We ran HSE06-D3//r²SCAN+rVV10 on (3-dimethylaminopropyl)dimethylindium adsorbed on α-cristobalite SiO2(101) with 4.9 single silanols per nm² (coverage 0.61 × 10¹⁴ cm⁻², molecular state) (remark: the same calculation in r2SCAN+rVV10 missed its lab check) and found that its adsorption energy (negative if bound) is -0.88 eV. We ran PBEsol ΔSCF on HSE06 geometries on an As atom (bonded to 2 Ga at 2.43 to 2.52 Å and 2 In at 2.64 to 2.66 Å; 4.0 Å from the defect's centre; 4.9 Å into the In0.5Ga0.5As from the interface) at an As vacancy (charge +1; 4.8 Å into the In0.5Ga0.5As from the interface) in a stack of Al2O3 on cation-terminated In0.5Ga0.5As(001) (remark: atoms' shifts narrowly missed their lab check; one small model of the interface; the alloy is an ordered stand-in) and found that its core-level As 3d binding-energy shift (relative to the mean line inside the In0.5Ga0.5As without the defect) is 0.33 eV, its initial-state part of the As 3d shift (relative to the mean line inside the In0.5Ga0.5As without the defect) is 0.37 eV and its final-state (screening) part of the As 3d shift (relative to the mean line inside the In0.5Ga0.5As without the defect) is -0.04 eV. We ran DFT-PBEsol on the fcc Cu(111)/hcp Ru(0001) interface with 14.9 O atoms/nm² (stack order bottom → top, 13:12 coincidence-lattice match, strained by at most 1.4%, twist angle 16° between consecutive crystals' close-packed rows) (remark: the same calculation in r2SCAN missed its lab check; an idealized interface) and found that its work of separation (at the weakest cut) is 0.80 J/m². We ran DFT-HSE06 on nickel diantimonide (NiSb2) (Pnnm) (r2SCAN cell and atomic positions, with b > a > c) and found that its ballistic conductance per area (across the (111) plane) is 0.529 ×10¹⁵ S/m². We ran r²SCAN+rVV10 with PBEsol's Born charges and ε∞ on perovskite SrTiO3 with 1 Ba for Sr in 4 formula units ((001) film at -3% biaxial strain, space group Cmm2, pseudocubic axes a ≤ b, single domain at 0 K and fixed strain) (remark: this method missed its lab check; for one orientation of the dopants; the cell is polar, so this may be a frozen ferroelectric's response; omits the quantum motion that keeps real SrTiO3 non-polar) and found that its permittivity between fields of ±1 MV/cm (normal to the film) is 34.7, its polarization induced by 1 MV/cm (normal to the film, in the stiffer sense) is 2.98 μC/cm² and its energy density stored at 1 MV/cm (normal to the film, in the stiffer sense) is 1.47 J/cm³. When the gas-phase ion-pair formation e⁻ + O3 → O2⁺ + O⁻ + e⁻ (parent molecule: ozone) is calculated with CCSD(T)//ωB97X-D3(BJ) (remark: not checked against measurements), the thermochemical threshold energy at 0 K is 11.33 eV. When a C atom (bonded to 4 Si at 1.75 to 1.93 Å; 1.7 Å from the defect's centre; 2.3 Å into the 4H-SiC from the interface) at a Si dangling bond (backed by three C) (charge +1; 1.1 Å into the 4H-SiC from the interface) in a stack of 4H-SiC(11-20) with an overlayer of SiO2 is calculated with HSE06 ΔSCF (remark: atoms' shifts narrowly missed their lab check; one small model of the interface), the core-level C 1s binding-energy shift (relative to the mean line inside the 4H-SiC without the defect) is 0.98 eV. When the C(i)-Al(Si) complex in diamond cubic silicon (charge state -1, Cs symmetry) is calculated with RPBE at r²SCAN's lattice, the mean distance from C to 3 Si neighbours (for the defect's C, 64-site cell, one k-point) is 1.793 Å.